When Cd5HgS3Se3 (Cm) (+2% biaxial strain in the (001) plane) is calculated with DFT (PBEsol), the distance from Se to its farthest first-shell neighbor is 2.658 angstrom and the strain component in the direction normal to (001) is -2.555 %.
We ran r2SCAN meta-GGA on selenium (C2/m, no. 12) (at 1.5 GPa) and found that its distance from Se to its farthest first-shell neighbor is 3.091 angstrom and its volume change is -2.566 %.
We ran DFT (PBEsol) on BaZrPb2Se7 (Imma) (at 1.5 GPa) and found that its distance from Se to its farthest first-shell neighbor is 3.156 angstrom and its volume change is -3.504 %.
We ran DFT (PBE) on CdZnSSe (Pmm2) (+1% biaxial strain in the (010) plane) and found that its distance from Se to its farthest first-shell neighbor is 2.665 angstrom and its strain component in the direction normal to (010) is -0.806 %.
When ordered CrSe₀.₅Te₀.₅ (Pmn2₁, no. 31) (+0.8% uniaxial strain along [100]) is calculated with DFT (PBEsol), the distance from Se to its farthest first-shell neighbor is 2.609 angstrom and the average Poisson strain is -0.350 %.
We ran DFT (PBEsol) on HgInGaSe₄ (Aem2, no. 39) (at 0.5 GPa) and found that its distance from Se to its farthest first-shell neighbor is 2.678 angstrom and its volume change is -1.395 %.
We ran DFT (PBEsol) on PbCd₆HgSe₈ (Pm, no. 6) (+0.5% biaxial strain in the (001) plane) and found that its distance from Se to its farthest first-shell neighbor is 2.888 angstrom and its strain component in the direction normal to (001) is -0.514 %.
When Cd₆S₃Se₂Te (Cm, no. 8) (-0.5% uniaxial strain along [001]) is calculated with DFT (PBEsol), the distance from Se to its farthest first-shell neighbor is 2.654 angstrom and the average Poisson strain is 0.192 %.
When LuNbSe₆ (Pm, no. 6) (at 3 GPa) is calculated with PBE+D3(BJ), the distance from Se to its farthest first-shell neighbor is 2.835 angstrom and the volume change is -5.638 %.
We ran PBE+D3(BJ) on Sb4Se3S3 (Pmn21) (-1.6% biaxial strain in the (010) plane) and found that its distance from Se to its farthest first-shell neighbor is 3.018 angstrom and its strain component in the direction normal to (010) is 1.764 %.
When ordered GeS₀.₅Se₀.₅ (P2₁/m, no. 11) (-1.5% uniaxial strain along [010]) is calculated with rev-vdW-DF2, the distance from Se to its farthest first-shell neighbor is 2.603 angstrom and the average Poisson strain is 0.726 %.
We ran DFT (PBE) on MgBiSbSe₄ (C2/m, no. 12) (-1% uniaxial strain along [100]) and found that its distance from Se to its farthest first-shell neighbor is 3.150 angstrom and its average Poisson strain is 0.299 %.
When ordered Sn₀.₅Ge₀.₅Se₀.₅Te₀.₅ (Pmc2₁, no. 26) (+2% biaxial strain in the (100) plane) is calculated with r2SCAN+rVV10, the distance from Se to its farthest first-shell neighbor is 2.774 angstrom and the strain component in the direction normal to (100) is -0.958 %.
When ordered Hf₀.₇₅Zr₀.₂₅Se₂ (Amm2, no. 38) is calculated with DFT (PBEsol), the distance from Se to its farthest first-shell neighbor is 3.333 angstrom.
We ran DFT (PBEsol) on PtPdSe4 (P21/c) (+1.6% uniaxial strain along [001]) and found that its distance from Se to its farthest first-shell neighbor is 2.458 angstrom and its average Poisson strain is -1.753 %.
When CrVSe₄ (Imma, no. 74) is calculated with DFT (PBE), the distance from Se to its farthest first-shell neighbor is 2.510 angstrom.